{"compound": "Sc2AlN3", "space_group": "P-3m1", "method": "PBE", "lattice parameter along the a axis [Å]": 3.101, "lattice constant c [Å]": 7.539, "ρ [g cm⁻³]": 4.203, "mean nearest-neighbor separation [Å]": 2.171, "minimum interatomic distance [Å]": 2.121}
{"compound": "Nb2CSn MAX phase", "method": "PBEsol", "lattice parameter along the a axis [Å]": 3.227, "lattice constant c [Å]": 13.73, "observed": "a = 3.241, c = 13.802 Å (211 MAX phase)"}
{"compound": "Sn4S5Se3", "space_group": "P3m1", "system": "Ta substituting for Sn (site 2 of 4), Ta doping level: 25%", "method": "PBE+D3(BJ)", "lattice parameter along the a axis [Å]": 3.648, "lattice constant c [Å]": 23.79, "average distance from the dopant site to its 6 nearest neighbors [Å]": 2.529, "relative change in volume per atom [%]": -3.768}
{"compound": "novgorodovaite (CaCH2O3Cl)", "system": "Mg substituting for Ca, 1 out of 4", "method": "r2SCAN", "lattice parameter along the a axis [Å]": 9.635, "cell length b [Å]": 7.336, "lattice constant c [Å]": 6.811, "average distance from the dopant site to its 6 nearest neighbors [Å]": 2.329, "relative change in volume per atom [%]": -3.322}